{"compound": "a rearranged form of bare monoclinic HfO2(001), after adsorbing 2.8 HBr per nm²", "system": "1.05 nm² cell", "method": "HSE06//r2SCAN+rVV10", "HOMO level of the slab's upper half relative to vacuum [eV]": -7.95, "lowest unoccupied state in the upper half of the slab, referenced to the vacuum level [eV]": -2.94}
{"compound": "Si(100)-(2×1), with one OH and one H on each dimer, and every OH on the same side of the row, after replacing 2.5 OH per nm² by F", "system": "1.18 nm² cell", "method": "HSE06//r2SCAN+rVV10", "remark": "r2SCAN+rVV10 missed its lab check on level shifts", "HOMO level of the slab's upper half relative to vacuum [eV]": -5.94, "lowest unoccupied state in the upper half of the slab, referenced to the vacuum level [eV]": -4.17}
{"compound": "4H-SiC(0001), with one H on each top Si atom, after adsorbing 1.0 O per nm²", "system": "periodic surface cell, 0.98 nm² in area", "method": "r2SCAN+rVV10", "remark": "on the hexagonally stacked one of this polytype's two terraces; this method missed its lab check on level shifts", "HOMO level of the slab's upper half relative to vacuum [eV]": -6.28, "lowest unoccupied state in the upper half of the slab, referenced to the vacuum level [eV]": -3.20}
{"compound": "fluorinated rutile SnO₂(110) (4.7 terminal F/nm², 4.7 bridging F/nm²) after replacement of 1.6 O/nm² with 2 F each", "system": "periodic surface cell, 1.29 nm² in area", "method": "HSE06//r2SCAN+rVV10", "remark": "a rebuilt layer, which a real surface needn't reach; sensitive to the slab's thickness", "HOMO level of the slab's upper half relative to vacuum [eV]": -10.18, "lowest unoccupied state in the upper half of the slab, referenced to the vacuum level [eV]": -7.29}